amorphous indium tin oxide (In0.67Sn0.33O1.665); r2SCAN+rVV10 (remark: a learned potential made the glass); mean Born charge of In 3.31 e; mean Born charge of O -2.13 e; mean Born charge of Sn 4.04 e
amorphous Si0.71Al0.23B0.06Ox; r2SCAN+rVV10 (remark: a learned potential made the glass; this method failed its lab check; its conductivities tend to be low); Allen–Feldman thermal conductivity κ_AF at T = 100 K 0.448 W/mK; Allen–Feldman thermal conductivity κ_AF at T = 150 K 0.627 W/mK; Allen–Feldman thermal conductivity κ_AF at T = 200 K 0.753 W/mK; Allen–Feldman thermal conductivity κ_AF at T = 250 K 0.844 W/mK; Allen–Feldman thermal conductivity κ_AF at T = 400 K 1.01 W/mK; Allen–Feldman thermal conductivity κ_AF at T = 500 K 1.07 W/mK
amorphous Al-Si-Y-O-N (cation ratio Al:Si:Y = 36:34:30, N/(N+O) = 0.11); r2SCAN+rVV10 (remark: a learned potential made the glass); κ_min (Cahill-Pohl, 300 K) 1.1 W/mK; Cahill-Pohl minimum thermal conductivity at high temperature 1.3 W/mK; speed of sound (longitudinal) 6.39 km s⁻¹; shear wave velocity 3.43 km s⁻¹
amorphous Cu–Zr–Ni–B (44 at.% Cu, 29 at.% Zr, 16 at.% Ni and 11 at.% B); r²SCAN (remark: a learned potential made the glass; this method failed its lab check); total thermal conductivity λ at T = 600 K 8.99 W/mK